First-principles data

the reaction Rh(hfac)(CO)2* → Rh(CO)2* + hfac* on Rh(211) precovered with 5.6 NH per nm² (1.78 nm² cell, hfac: hexafluoroacetylacetonate) was studied in rev-vdW-DF2 (remark: a lower path may have been missed; DFT didn't follow the whole path), where its Rh-O bond length in the transition state (breaking bond) equals 2.71 angstrom, its magnitude of the TS imaginary frequency with the slab atoms held fixed equals 21 cm^-1, its q_Bader(ads) at the TS equals -1.01 e and its zero-point energy correction to the forward activation energy equals 0.01 eV.

The C_N–C_N complex in w-AlN (charge +1, spin 1/2, about Cs symmetry, nucleus: C with 1 C at 1.61 Å and 4 Al at 1.87 to 2.30 Å, part of the defect and with the most spin, mean of 2 alike) was studied in r²SCAN on HSE06 geometries (remark: this charge is never the stable one), where its Voronoi atomic spin population ρ equals 0.316 electrons.

Within HSE06, a vanadium substitutional on cadmium in wurtzite CdSe (P63mc, No. 186) (remark: spin-orbit coupling matters here, and is left out; less sure for a partly filled d or f shell; this method missed its lab check) is found to have a charge-state transition level (+1/0) referenced to the VBM of 1.26 eV and a charge-state transition level (+1/0) under the CBM of 0.32 eV.

The S_O–Nb_Hf complex in m-HfO2 (charge -1, spin 1, on the O site with 3 Hf at a mean 2.08 Å, about C1 symmetry, nucleus: O with 3 Hf at 2.12 to 2.23 Å and 1 Nb at 2.17 Å, 2.17 Å from the atom with the most spin) was studied in DD-PBE0 on HSE06 geometries, where its isotropic ¹⁷O hyperfine constant A_iso equals -0.56 MHz, its anisotropic ¹⁷O hyperfine coupling constant b (A∥ = a + 2b) equals -2.31 MHz and its Voronoi atomic spin population ρ equals 0.071 electrons.

Within r²SCAN on HSE06 geometries, the V_B–Si_B complex in BN (F-43m, No. 216) (charge -1, spin 1/2, about Cs symmetry, nucleus: N with 3 B at 1.52 Å, with the most spin) is found to have a ¹⁴N quadrupole coupling constant e²qQ/h of 2.48 MHz and a Voronoi atomic spin population ρ of 0.669 electrons.

Iron diffusing by the vacancy mechanism in CoSi2 (Fm-3m, No. 225) (on Co's site, paired with a vacancy of Co) was studied in r²SCAN (remark: not checked against measurements; an upper bound; a lower path may be missing; activation energies built on it missed their lab check), where its barrier to long-range 3D migration equals 2.31 eV and its E_saddle,max (solute hops) − E_min (solute–vacancy pair) equals 1.74 eV.

the gas-phase abstraction Rh(acac)3 + CH3 → Rh(CH3C(O)CHC(CH2)O)(acac)2 + CH4 (acac: acetylacetonate) was studied in ωB97X-D3(BJ), where its r(C–H) of the reacting bond in the first reactant equals 1.10 angstrom, its Mayer bond order of the first reactant's reacting carbon–hydrogen bond equals 0.96, its Rh partial charge in the first reactant (Hirshfeld scheme) equals 0.56 e and its Hirshfeld charge of the reaction-site C atom in the first reactant equals -0.11 e.

Within r²SCAN+rVV10, an NbOI2-type monolayer of TiOBr2 (uniform polarization reversal at fixed lattice, s is the path length over all atoms) (remark: not checked against measurements) is found to have a relative energy at s = 0.06 Å of 4.8 meV per 8-atom cell, a relative energy at s = 0.14 Å of 44.1 meV per 8-atom cell, a relative energy at s = 0.22 Å of 92.3 meV per 8-atom cell, a relative energy at s = 0.33 Å of 26.0 meV per 8-atom cell and a relative energy at s = 0.44 Å of 1.9 meV per 8-atom cell.